Q: What does r2SCAN+rVV10 give for the band of the antisymmetric Al-N stretch of NH bonded to three Al (2 modes per cell) at the reacting site before the step O-H* + MoO2Cl2 → O-MoO2Cl* + HCl on saturated AlN(10-10) with one Al–OH bond per topmost Al and one N–H bond per topmost N (0.9 nm² supercell) (remark: less sure, as it couples to atoms that were held)?
A: The harmonic wavenumber (intensity-weighted mean) is 663 cm-1 and the harmonic wavenumber with D in place of H is 593 cm-1.

Task: estimate the PBEsol result for tetragonal TiO<sub>2</sub> (I4<sub>1</sub>/amd) (anatase structure, shear on the (010) plane along [100], all other stress components relaxed) (remark: past the first instability in r2SCAN).
Answer: true shear stress (at 17.5% shear strain) 10.7 GPa, true shear stress (at 21% shear strain) 12.8 GPa, true shear stress (at 24.5% shear strain) 14.7 GPa, true shear stress (at 28% shear strain) 16.5 GPa, true shear stress (at 31.5% shear strain) 18.0 GPa and true shear stress (at 35% shear strain) 19.2 GPa

Task: estimate the G0W0@ωB97X-D3(BJ)//ωB97X-D3(BJ) result for gaseous MgCp(NHMe) (name: (cyclopentadienyl)(methylamido)magnesium).
Answer: binding energy of occupied level 1 (counted from the highest, with levels of like energy grouped) 7.8 eV

Task: estimate the harmonic transition-state theory on rev-vdW-DF2 result for the reaction Zr(CH3CH(CH2)CH3)CpCl2* → ZrCpCl2* + CH3CH(CH2)CH3* on Al-terminated D023-ZrAl3(110) (remark: this method missed its lab check on barriers; the barrier may be too low, as DFT didn't follow the whole path).
Answer: log10 of the forward rate constant in s⁻¹ (200 °C) 11.5, log10 of the forward rate constant in s⁻¹ (300 °C) 11.7, log10 of the forward rate constant in s⁻¹ (400 °C) 11.8 and log10 of the backward rate constant in s⁻¹ (300 °C, per site at unit coverages) 3.5

Task: estimate the PBE0-D3(BJ)//ωB97X-D3(BJ) result for the product complex of the gas-phase ligand exchange Rh(hfac)(CO)2 + AlH(CH3)2 → RhH(CO)2 + Al(hfac)(CH3)2 (singlet; hfac: hexafluoroacetylacetonate) (remark: not checked against measurements).
Answer: enthalpy at 298 K relative to the separated reactants -215.9 kJ/mol

Q: What does r2SCAN+rVV10//rev-vdW-DF2 give for the loss of one H atom from adsorbed CH<sub>3</sub>OH to the Mo(321) surface, leaving CH<sub>3</sub>O* and H*, at an iodine precoverage of 6.3 atoms per nm² (1.11 nm² surface supercell) (remark: the same calculation in rev-vdW-DF2 missed its lab check on clean surfaces' barriers; the layer rearranges into a higher form than its reference, and a lower one may exist)?
A: The activation barrier from the adsorbed reactant is 0.44 eV, the reverse activation barrier from the separately adsorbed products is 1.84 eV and the energy of the transition state less that on the clean surface, both relative to the gas is 0.41 eV.

Q: What does TASK on r2SCAN geometries give for Ti-doped α-Ga<sub>2</sub>O<sub>3</sub> (space group R-3c), 1.56% Ti on the Ga sublattice, 6.5×10²⁰ cm⁻³ (periodic neutral doping, host r2SCAN lattice, site symmetry 1, without spin-orbit coupling) (remark: not checked against measurements; another form is close in energy, and other methods may prefer it; one dopant per cell can't show mixed charge states)?
A: The number of free carriers per dopant in the host's bands is 0.00.

Q: What does PBE0-D3(BJ)//ωB97X-D3(BJ) give for the gas-phase dissociative ionization e⁻ + LaEt2(OH) → LaEt(OH)⁺ (rearranged) + C2H5 + 2 e⁻ (remark: not checked against measurements)?
A: The thermochemical threshold energy at 0 K is 7.22 eV.

Q: What does HSE06 on r2SCAN geometries give for a Zn atom (bonded to 4 O; 3.23 Å from the defect) at an O vacancy (charge +2; the missing O was bonded to 2 In and 2 Zn; nearest metals Zn at 2.3 Å, In at 2.3 Å, In at 2.3 Å, Zn at 2.8 Å and Zn at 3.2 Å) in amorphous InGaZnO_x (In/Ga/Zn molar ratio 1/1/2) (remark: such values missed their lab check; a learned potential made the glass; the sign means little, as η is near 1)?
A: The quadrupole coupling C_Q of ⁶⁷Zn is -23.6 MHz.

Task: estimate the optB88-vdW//rev-vdW-DF2 result for the reaction H2* → 2 H* on Ru/Si-terminated CsCl-type RuSi(110) precovered with 14.4 H per nm² (0.97 nm² surface supercell) (remark: the same calculation in rev-vdW-DF2 missed its lab check on clean surfaces' barriers; getting through the layer probably has a higher barrier).
Answer: activation barrier from the adsorbed reactant 0.24 eV, reverse activation barrier from the separately adsorbed products 0.08 eV and energy of the transition state relative to the gas-phase reactant 0.16 eV

Task: estimate the r²SCAN result for a Ga atom (bonded to 4 O; 2.94 Å from the defect) at interstitial H (charge -1; as H on metal; nearest metals In at 1.8 Å, In at 2.0 Å, Ga at 2.7 Å, Ga at 2.9 Å and Ga at 3.0 Å) in indium gallium oxide (amorphous, 1 In per 2 Ga) (remark: such values missed their lab check; a learned potential made the glass; usually not the lowest form at this charge).
Answer: quadrupole coupling C_Q of ⁷¹Ga 15.7 MHz and field-gradient asymmetry η 0.84

Q: What does r2SCAN+rVV10//rev-vdW-DF2 give for CH3 adsorbed on Al/Ni-terminated NiAl(110) precovered with 2.4 dmap per nm² (1.64 nm² cell, dmap: 1-dimethylamino-2-propoxide) (remark: the same calculation in rev-vdW-DF2 missed its lab check on clean surfaces; the layer rearranges into a lower form than its reference; the clean surface's cell may differ in width)?
A: The change in adsorption energy from the clean surface (positive if weaker) is 0.11 eV.

Q: What does RPBE + transition-state theory with a kT/h prefactor give for a regular C-O bond near the SiO<sub>2</sub>/4H-SiC(1-100) interface (0.4 Å into the amorphous SiO2 from interface 1, total charge 0, reaction: C-O + H2O → C-OH + H-O) (remark: one path at one site in one model; may include a change elsewhere in the stack; the products have a lower arrangement; not checked against measurements)?
A: The log10 of the zero-point-corrected reverse rate per second (at 125 °C) is -3.5 and the log10 of the zero-point-corrected reverse rate per second (at 400 °C) is 3.4.

Task: estimate the r2SCAN with semicore states result for a Zn atom (bonded to 4 O at 1.90 to 2.06 Å) in amorphous InGaZnO_x (In/Ga/Zn molar ratio 5/1/6) (non-defective cell, melt-quench realization 5) (remark: such values missed their lab check; a learned potential made the glass).
Answer: quadrupole coupling C_Q of ⁶⁷Zn 19.6 MHz

Task: estimate the DD-PBE0 result for H interstitial in 3:1:2 (In:Hf:Zn) amorphous In-Hf-Zn oxide (structure 5, 145 atoms per cell, E<sub>F</sub> = E<sub>C</sub>, μ = ½E(H<sub>2</sub>)) (remark: a learned potential made the glass; not checked against measurements; includes a lasting rearrangement of the glass).
Answer: formation energy at the most stable site (charge -1, as a hydroxyl beside two trapped electrons) -0.67 eV

Task: estimate the harmonic transition-state theory on rev-vdW-DF2 result for the splitting of surface-bound SiF<sub>3</sub>I into surface-bound SiF<sub>2</sub>I and one fluorine adatom on the nickel/silicon-terminated (010) face of NiSi (b the shortest axis, c the longest) (remark: this method missed its lab check on barriers; the path may rise further; only an estimate, as no saddle converged).
Answer: log10 of the forward rate constant in s⁻¹ (200 °C) 9.0, log10 of the forward rate constant in s⁻¹ (300 °C) 9.6, log10 of the forward rate constant in s⁻¹ (400 °C) 9.9, log10 of the backward rate constant in s⁻¹ (300 °C, per site at unit coverages) 0.9 and log10 of the reaction probability per collision from the gas (300 °C) -3.4

Q: What does transition-state theory on r2SCAN+rVV10 give for the etch step (*Si)2(*SiH)Si• + C2F6(g) → (*Si)2(*SiH)SiF + CF3(CF2)(g) (the dangling bond taking F from C2F6) on hydrogen-passivated Si(100)-2×1 surface with one hydrogen atom on each dimer atom (1.18 nm² supercell) (remark: this method missed its lab check on barriers; semilocal DFT tends to lower or remove radicals' barriers)?
A: The log10 of the rate of crossing the barrier in s⁻¹ (from the gas at 1 Torr, per free site, 25 °C) is -13.0, the log10 of the rate of crossing the barrier in s⁻¹ (from the gas at 1 Torr, per free site, 250 °C) is -6.4, the log10 of the rate of crossing the barrier in s⁻¹ (from the gas at 1 Torr, per free site, 600 °C) is -2.6, the log10 of the rate constant of crossing the barrier in s⁻¹ (from the adsorbed state, 25 °C) is -5.1, the log10 of the rate constant of crossing the barrier in s⁻¹ (from the adsorbed state, 250 °C) is 2.9 and the log10 of the rate constant of crossing the barrier in s⁻¹ (from the adsorbed state, 600 °C) is 7.2.

Task: estimate the optB88-vdW//rev-vdW-DF2 result for the reaction CH2CH* → CH2* + CH* on Mo/Si-terminated tetragonal MoSi2(110) (remark: the same calculation in rev-vdW-DF2 missed its lab check).
Answer: activation barrier from the adsorbed reactant 0.91 eV

Q: What does optB88-vdW//rev-vdW-DF2 give for the decomposition of surface-bound IrF<sub>5</sub> to surface-bound IrF<sub>4</sub> and fluorine adatom on Ir(100) (remark: this method puts whole depositions too far uphill)?
A: The reaction energy (each species adsorbed separately) is -0.51 eV.

Q: What does r2SCAN with semicore states give for an In atom (bonded to 5 O at 2.06 to 2.41 Å) in amorphous InGaZnO_x (In/Ga/Zn molar ratio 4/1/1) (non-defective cell, melt-quench realization 5) (remark: such values missed their lab check, which had only other elements; a learned potential made the glass; the sign means little, as η is near 1)?
A: The quadrupole coupling C_Q of ¹¹⁵In is 220 MHz.

Task: estimate the PBEsol result for Ta diffusion along the coincidence interface of Ru(0001) with Ta-terminated WC-type TaN(0001) (matched at 16:13 surface cells, rotated by 13.9°, TaN strained by 2.2% and 2.2%) (remark: the same calculation in r2SCAN missed its lab check; an idealized interface; metastable, as the host can rebuild around the defect).
Answer: energy of the pair of substitutional Ta and a vacancy on Ru sites above the most stable state of Ta there 1.52 eV

Q: What does HSE06 give for Cl on O's site next to a vacancy of O in Cu2O (Pn-3m) (in its lowest form at each charge) (remark: not checked against measurements)?
A: The lowest principal value of the elastic dipole (positive if it expands the crystal) (charge -1, Fermi level at the valence band top) is -11.9 eV, the middle principal value of the elastic dipole (positive if it expands the crystal) (charge -1, Fermi level at the valence band top) is -8.7 eV and the highest principal value of the elastic dipole (positive if it expands the crystal) (charge -1, Fermi level at the valence band top) is -0.2 eV.

Task: estimate the PBEsol result for rutile TiO2 with 4 interstitial H and 1 Ti vacancy in 16 formula units (lowest-energy configuration found, relaxed to zero stress, space group P1, parent rutile axes with a ≤ b) (remark: the same calculation in PBEsol on the r2SCAN+rVV10 structure missed its lab check; the rutile cell can't hold a distortion that may lower it).
Answer: optical permittivity along a 6.75, optical permittivity along b 6.74 and optical permittivity along c 7.87

Q: What does ωB97M-V//ωB97X-D3(BJ) give for the gas-phase dissociation CrCp(CO)2(NO) → CrCp(CO)2 + NO (remark: not checked against measurements; far from the other functionals; the double hybrid and the other functionals disagree)?
A: The bond dissociation energy at 0 K is 2.10 eV.

Task: estimate the r²SCAN result for CdTe:Li (F-43m, N_Li = 2.3×10²⁰ cm⁻³, 1.56% of Cd sites) (ordered doping with neutral centers, lattice parameters constrained to undoped r2SCAN+rVV10 values, excluding spin-orbit coupling) (remark: not checked against measurements).
Answer: Fermi level below the valence band edge (undoped host with as many holes in rigid bands) 0.081 eV and density of states at the Fermi level (undoped host with as many holes in rigid bands) 4.3e+21 per eV per cm³

Task: estimate the r²SCAN result for GaSb:Ge (F-43m, N_Ge = 5.5×10²⁰ cm⁻³, 3.12% of Sb sites) (ordered doping with neutral centers, lattice parameters constrained to undoped r2SCAN+rVV10 values, excluding spin-orbit coupling) (remark: the same calculation in HSE06 missed its lab check).
Answer: rise of the absorption edge (undoped host with as many holes in rigid bands) 0.487 eV, optical effective mass (undoped host with as many holes in rigid bands) 0.320 m_e and unscreened plasma energy (undoped host with as many holes in rigid bands) 1.54 eV

Task: estimate the PBEsol ΔSCF on r2SCAN+rVV10 geometries result for a surface Zn atom (bonded to 3 O, and to O of the adsorbate; 0.8 Å below the adsorbate-free surface's top heavy atom) beside the adsorbed product of the step O-Sn(OMe)3* + H2O → O-Sn(OH)(OMe)2* + MeOH (earlier: Sn(OMe)4 monomer binds at O-H and loses OMe as MeOH) on amorphous InGaZnO4 with 6.9 OH per nm² (coverage 0.86 per nm²) (remark: its lab check passed, but had no case like this; one small patch, and a learned potential made the glass; the surface is metastable, as it has a lower form; its calibration, in a metal, may not carry over; the product may have lower forms).
Answer: core-level Zn 2p3/2 binding energy (from the vacuum level of the adsorbate-free surface, calibrated to one measured line) 1026.28 eV

Task: estimate the harmonic transition-state theory on optB88-vdW//rev-vdW-DF2 result for the reaction Al(iPr-amd)(CH3)* → Al(iPr-amd)* + CH3* on Co(0001) (iPr-amd: N,N'-diisopropylacetamidinate) (remark: the same calculation in rev-vdW-DF2 missed its lab check on barriers).
Answer: log10 of the forward rate constant in s⁻¹ (200 °C) -4.8, log10 of the forward rate constant in s⁻¹ (300 °C) -1.8, log10 of the forward rate constant in s⁻¹ (400 °C) 0.3 and log10 of the backward rate constant in s⁻¹ (300 °C, per site at unit coverages) -4.9

Task: estimate the DLPNO-CCSD(T)/CBS//B3LYP-D4 plus ωB97M-V/SMD solvation result for aqueous silicon–hydrogen bond oxidation in the SiH(GeH<sub>3</sub>)(OH)–H cluster model of SiGe with HO<sub>2</sub>⁻ as the oxidizing agent (extra explicit H2O: 3, etchant: 1 mol/L, reaction type: multistep oxidation) (remark: this method missed its lab check).
Answer: Gibbs energy of the reactant complex relative to the separated reactants (25 °C) -13.0 kJ/mol, Gibbs energy of the first transition state relative to the separated reactants (Si-O forms, 25 °C) 24.1 kJ/mol, Gibbs energy of the intermediate relative to the separated reactants (adduct, 25 °C) -5.8 kJ/mol, Gibbs energy of the second transition state relative to the separated reactants (H-O forms, Si-H breaks, O-O breaks and H transfer, 25 °C) 37.7 kJ/mol and Gibbs energy of the product complex relative to the separated reactants (25 °C) -456.4 kJ/mol

Q: What does DD-PBE0 on HSE06 geometries give for the Te-vacancy pair (Te<sub>As</sub>–v<sub>Ga</sub>) in zincblende GaAs (charge -1, spin 1/2, about Cs symmetry, nucleus: Ga with 4 As at 2.45 to 2.47 Å, 2.45 Å from the atom with the most spin) (remark: sensitive to the k-mesh)?
A: The net spin on the atom (in its Voronoi cell) is 0.010 electrons.

Task: estimate the HSE06-D3(BJ) result for the band of the O-H stretch of weakly hydrogen-bonded OH bonded to Si (the lower in wavenumber of 2 such; 4 modes per cell) on Q³ α-cristobalite SiO<sub>2</sub>(101) surface (4.9 SiOH nm⁻²) (1.6 nm² supercell) (remark: not checked against measurements).
Answer: infrared intensity (per cell, field normal to the surface) 92 km/mol

Task: estimate the r²SCAN result for an O atom (bonded to 3 Ga; 3.60 Å from the defect) at interstitial H (charge +1; as a hydroxyl; nearest metals Ga at 2.3 Å, In at 2.6 Å, Ga at 2.7 Å, In at 2.9 Å and In at 2.9 Å) in amorphous In-Ga oxide (In:Ga = 1:5) (remark: not checked against measurements; a learned potential made the glass; without the cell's charged background, about 0.2 eV higher per unit of positive charge; with the core hole its sign may differ).
Answer: initial-state O 1s binding-energy shift (relative to its element's mean in the defect-free film) 0.02 eV and initial-state O 1s binding-energy shift (relative to the same atom without the defect) 0.26 eV